Simulation summary

HfTi2Ta2N5 in R-3m, no. 166 was studied in LDA (remark: doubtful), where its DOS near E_F (about ±0.2 eV) equals 0.375 states/eV per atom.
Y3Ru2In in P4/mmm, no. 123 was studied in HSE, where its DOS near E_F (about ±0.2 eV) equals 0.416 states/eV per atom, its polycrystalline shear modulus in the Voigt-Reuss-Hill approximation equals 49.15 GPa, its Hill-averaged Young's modulus equals 125.1 GPa, its C11 equals 182.4 GPa, its C12 equals 44.38 GPa and its C13 equals 62.06 GPa.
CsCl-type CoFe was studied in optB86b-vdW, where its DOS near E_F (about ±0.2 eV) equals 0.847 states/eV per atom, its mean Fermi speed equals 3.167 10⁵ m/s, its electron spin polarization in an energy window around E_F equals -68.75 % and its largest local spin magnetic moment μ_spin equals 2.687 μB. Experimentally, it has an ordered moment of 2.8 μB (for Fe, ordered alloy, approximate, neutron diffraction and magnetization).
Within GGA-PBEsol, Hf2MnRu3 in R-3m, no. 166 is found to have a DOS near E_F (about ±0.2 eV) of 0.978 states/eV per atom, an electron spin polarization in an energy window around E_F of 11.24 % and a largest local spin magnetic moment μ_spin of 2.196 μB.
Within GGA-PBEsol, MnSiN2 in P6_3/mmc, no. 194 (remark: not the ground state) is found to have a DOS near E_F (about ±0.2 eV) of 0.481 states/eV per atom, an electron spin polarization in an energy window around E_F of 3.99 %, a polycrystalline shear modulus in the Voigt-Reuss-Hill approximation of 122.7 GPa, a Hill-averaged Young's modulus of 305.5 GPa, a C11 of 267.1 GPa and a C12 of 66.11 GPa.
Within HISS, Rh4NiCu5 in P3m1, no. 156 (lattice parameters set to Co4NiCu5 values) is found to have a DOS near E_F (about ±0.2 eV) of 0.309 states/eV per atom, an electron spin polarization in an energy window around E_F of -9.14 % and a largest local spin magnetic moment μ_spin of 1.110 μB.
Within AM05+SOC, Zr2Nb2CN in P3m1, no. 156 is found to have a DOS near E_F (about ±0.2 eV) of 0.689 states/eV per atom.
BaSr2ZnSb2O in I4mm, no. 107 was studied in HSE, where its DOS near E_F (about ±0.2 eV) equals 0.247 states/eV per atom.
TiRh4Zn2Ge in P4/mmm, no. 123 (+2% biaxial strain in (001), no Poisson relaxation) was studied in GGA-PBEsol, where its DOS near E_F (about ±0.2 eV) equals 0.342 states/eV per atom, its E(ε) − E(0) equals 14.99 meV per atom and its average in-plane stress (σ_xx + σ_yy)/2 (tensile > 0) equals 8.371 GPa.
Within AM05, Ta2FeIr3 in Cmmm, no. 65 is found to have a DOS near E_F (about ±0.2 eV) of 0.493 states/eV per atom.
W5Rh in P4/mmm, no. 123 was studied in PBEsol+SOC, where its DOS near E_F (about ±0.2 eV) equals 1.051 states/eV per atom.
PtNO2F6 in Cmmm was studied in revTPSS, where its DOS near E_F (about ±0.2 eV) equals 0.626 states/eV per atom, its electron spin polarization in an energy window around E_F equals -84.30 % and its largest local spin magnetic moment μ_spin equals 0.465 μB.
Within AM05, VNi6Si in P4/mmm, no. 123 (uniaxial [100] strain of +1.6%) is found to have a DOS near E_F (about ±0.2 eV) of 0.766 states/eV per atom.
NiCd6 in R-3m, no. 166 was studied in LDA, where its DOS near E_F (about ±0.2 eV) equals 0.295 states/eV per atom.
PtNi3S6 in R3, no. 146 was studied in r²SCAN, where its DOS near E_F (about ±0.2 eV) equals 0.565 states/eV per atom.
Within HSE, Sc4RhCo2Hg in R-3m, no. 166 (+2.4% biaxial strain in (0001), no Poisson relaxation) is found to have a DOS near E_F (about ±0.2 eV) of 0.365 states/eV per atom, an electron spin polarization in an energy window around E_F of 11.08 % and a largest local spin magnetic moment μ_spin of 1.857 μB.
Within LDA, ordered Ta0.125Nb0.875 in I4/mmm, no. 139 is found to have a DOS near E_F (about ±0.2 eV) of 1.485 states/eV per atom.
Within r2SCAN+rVV10, Pd2CuIn in P4/mmm, no. 123 is found to have a DOS near E_F (about ±0.2 eV) of 0.204 states/eV per atom and a mean Fermi speed of 6.439 10⁵ m/s.
Within vdW-DF-cx, NiPdTi2 in Pm, no. 6 is found to have a DOS near E_F (about ±0.2 eV) of 1.054 states/eV per atom and a mean Fermi speed of 2.635 10⁵ m/s.
MnS in P6_3mc, no. 186 was studied in LDA (remark: not the ground state), where its DOS near E_F (about ±0.2 eV) equals 0.446 states/eV per atom, its mean Fermi speed equals 1.508 10⁵ m/s, its electron spin polarization in an energy window around E_F equals -54.68 % and its largest local spin magnetic moment μ_spin equals 4.202 μB. In experiments on it, the ordered moment is 5 μB (wurtzite, for Mn).
VNbO4 in P-4m2, no. 115 was studied in rev-vdW-DF2, where its DOS near E_F (about ±0.2 eV) equals 0.275 states/eV per atom, its electron spin polarization in an energy window around E_F equals 80.65 % and its largest local spin magnetic moment μ_spin equals 1.729 μB.
Within LDA, W2Ir3Zn in P4/mmm, no. 123 is found to have a DOS near E_F (about ±0.2 eV) of 0.459 states/eV per atom.
Tl2Bi2Se5 in P-3m1 was studied in LDA (VWN), where its DOS near E_F (about ±0.2 eV) equals 0.338 states/eV per atom.
Within HSE, FePd4Co4 in C2/m, no. 12 is found to have a DOS near E_F (about ±0.2 eV) of 0.315 states/eV per atom, an electron spin polarization in an energy window around E_F of -36.69 % and a largest local spin magnetic moment μ_spin of 3.568 μB.